{"formula": "MnPtFe10", "sg": "P1", "xc": "GGA-PBEsol", "remark": "doubtful", "Pt–neighbour distance averaged over the 12 closest atoms [Å]": 2.493}
{"formula": "Ba2SrFeO6", "sg": "I4/m", "xc": "GGA-PBEsol", "lattice parameter a [Å]": 5.901, "c lattice constant [Å]": 8.394, "density ρ [g cm⁻³]": 5.842, "average nearest-neighbor distance ⟨d_NN⟩ [Å]": 2.087, "Ba–neighbour distance averaged over the 12 closest atoms [Å]": 2.970}
{"formula": "Ca₂PbI₆", "sg": "P3̄1m", "case": "sheet, number of layers: 1", "xc": "r²SCAN+D3(BJ)", "VBM depth below vacuum [eV]": 6.77}
{"formula": "ScZr2Au6", "sg": "C2/m", "case": "neutral Sc-on-Au antisite (next to 5 Au, 3 Sc and 2 Zr), 27-atom cell, from the pure elements", "xc": "HSE06 hybrid DFT", "remark": "doubtful: it includes the strain energy of another functional's geometry", "E_f [eV]": 1.15}
{"formula": "Ta8W", "sg": "I4/mmm", "case": "neutral N interstitial, 27-atom cell, W-rich", "xc": "r2SCAN meta-GGA", "E_f [eV]": -2.85}
{"formula": "LaYSb", "sg": "P4/nmm", "xc": "r²SCAN+D3(BJ)+SOC", "average volume per atom [Å³ per atom]": 30.9}
{"formula": "MgTl2MnF6", "sg": "Fm-3m", "xc": "vdW-DF2", "maximum site-projected spin moment [μ_B]": 4.612}
{"formula": "HfTi₅Nb₂N₈", "sg": "I4/mmm", "xc": "r²SCAN-L", "density of electronic states g(E) within roughly 0.4 eV on either side of the Fermi level [states/eV per atom]": 0.456}
{"formula": "B2 ScZn (110)", "sg": "Pm3̄m", "case": "t_film = 11.7 Å", "xc": "GGA-PBEsol", "surface energy γ [J/m^2]": 1.46}
{"formula": "Ta6NbWC8", "sg": "Immm", "case": "neutral Ta vacancy (site 3 of 3), 32-atom cell", "xc": "revTPSS", "density of electronic states g(E) within roughly 0.4 eV on either side of the Fermi level [states/eV per atom]": 0.321}
{"formula": "Ti₅ReMo₂", "sg": "Pmm2", "xc": "GGA-PBEsol", "density of electronic states g(E) within roughly 0.4 eV on either side of the Fermi level [states/eV per atom]": 1.374, "arithmetic mean of the Voigt and Reuss shear moduli [GPa]": 49.33, "Young's modulus E in the Hill approximation [GPa]": 134.4, "maximum phonon frequency at Γ (simulation cell) [cm-1]": 273.6, "mixing energy relative to Ti₅Mo₃ and Ti₅Re₃ in the Pmm2 structure [meV/atom]": 1.064, "polycrystalline Poisson's ratio ν (Hill average)": 0.363}
{"formula": "W₄Se₃Te₅", "sg": "P3m1", "case": "substitutional I impurity at the Te site (site 3 of 5), 1 out of 15", "xc": "r2SCAN meta-GGA", "remark": "doubtful: it includes the strain energy of another functional's geometry", "substitutional energy [eV]": 1.44}
{"formula": "Y₈Bi₂Te₃S₃", "sg": "C2/m", "xc": "r2SCAN meta-GGA", "heat of formation [eV/atom]": -1.62}
{"formula": "BaOsBiO₆", "sg": "P312", "case": "neutral interstitial Cu atom, 27-atom host supercell", "xc": "GGA-PBEsol", "density of electronic states g(E) within roughly 0.4 eV on either side of the Fermi level [states/eV per atom]": 0.353, "degree of spin polarisation around E_F [%]": 37.57, "net magnetic moment of the simulation cell (spin only) [μ_B]": 3.995, "maximum site-projected spin moment [μ_B]": 0.664}
{"formula": "SrCa3Pd4Cu2Ge6", "sg": "Cm", "xc": "HSE06 hybrid DFT", "average volume per atom [Å³ per atom]": 20.1}
{"formula": "Sc₂Ni₃Cu₃", "sg": "R32", "xc": "r2SCAN meta-GGA", "average volume per atom [Å³ per atom]": 13.5}
{"formula": "Cu2GeSe3", "sg": "Cmc21", "case": "(010) surface, 10.1 Å film", "xc": "HISS", "remark": "doubtful: it includes the strain energy of another functional's geometry", "surface energy γ [J/m^2]": 0.28}
{"formula": "YRh₂NiB", "sg": "P2/m", "case": "substitutional Mn impurity at the Ni site, 1 out of 6", "xc": "PET-OMat-S (machine-learned potential)", "substitutional energy [eV]": 0.83}
{"formula": "lanthanum tribromide (LaBr₃)", "case": "(0001) film, film thickness ~11 Å", "xc": "HSEsol", "theoretical direct band gap [eV]": 4.530}
{"formula": "Ir₂Pt (100)", "sg": "I4/mmm", "case": "t_film = 9.6 Å", "xc": "r2SCAN meta-GGA", "theoretical VBM–CBM gap [eV]": 0.00}
{"formula": "GaAl5P3Sb3", "sg": "Pm", "case": "In substituting for Al (site 4 of 5), 1 in 20", "xc": "HSE06 hybrid DFT", "theoretical largest energy gap near the Fermi level [eV]": 1.097, "theoretical occupied-unoccupied gap [eV]": 1.097}
{"formula": "cubic Laves phase TaCr₂", "case": "substitutional Li impurity at the Cr site, 25% Li-doped", "xc": "rSCAN", "density of electronic states g(E) within roughly 0.4 eV on either side of the Fermi level [states/eV per atom]": 0.885}
{"formula": "PbCd2Se3", "sg": "C2/c", "xc": "HSE06 hybrid DFT", "theoretical largest energy gap near the Fermi level [eV]": 0.487, "theoretical occupied-unoccupied gap [eV]": 0.487}
{"formula": "triiron tetraselenide (Fe₃Se₄)", "sg": "R3̄", "case": "substitutional S impurity at the Se site (4-fold site), 1 out of 16", "xc": "PBEsol+DMFT", "largest lasting magnetic moment of any d shell in the paramagnetic regime [μ_B]": 0.987, "largest instantaneous d-electron local moment [μ_B]": 1.968}
{"formula": "SrLiBiTe₃", "sg": "P2₁/m", "xc": "HSE06 hybrid DFT", "density ρ [g cm⁻³]": 5.774, "average nearest-neighbor distance ⟨d_NN⟩ [Å]": 2.978, "lattice parameter a [Å]": 9.306, "cell length b [Å]": 4.477, "c lattice constant [Å]": 9.745, "β angle of the conventional unit cell [deg]": 103.5}
{"formula": "bismuth sulphide (Bi₂S₃)", "sg": "R3̄c", "case": "(0001) slab, t_film = 12.4 Å", "xc": "HSE12", "remark": "doubtful: it includes the strain energy of another functional's geometry", "surface energy γ [J/m^2]": 0.30}
{"formula": "Ni₃AgSn₃ (010)", "sg": "Cm", "case": "t_film = 8.2 Å", "xc": "r2SCAN meta-GGA", "surface energy γ [J/m^2]": 1.06}
{"formula": "FrGaSSe", "sg": "P-1", "case": "(100) surface, 11.1 Å film", "xc": "HLE16", "electron affinity [eV]": 2.99}
{"formula": "Cs₂GeBr₃Cl₂I", "sg": "Cm", "xc": "rSCAN", "remark": "doubtful: it includes the strain energy of another functional's geometry", "heat of formation [eV/atom]": -1.41}
{"formula": "Y₂ZrAs₃", "sg": "I4/mmm", "xc": "GGA-PBEsol", "average volume per atom [Å³ per atom]": 22.2}
{"formula": "Ga2Al2BN5", "sg": "Imm2", "xc": "LAK", "theoretical largest energy gap near the Fermi level [eV]": 4.010, "theoretical occupied-unoccupied gap [eV]": 4.010}
{"formula": "PdPtNi₄B₂", "sg": "Amm2", "xc": "HSE06 hybrid DFT", "remark": "doubtful: it relaxed to a cell whose proportions differ from the given one's by over 8%", "average volume per atom [Å³ per atom]": 10.3}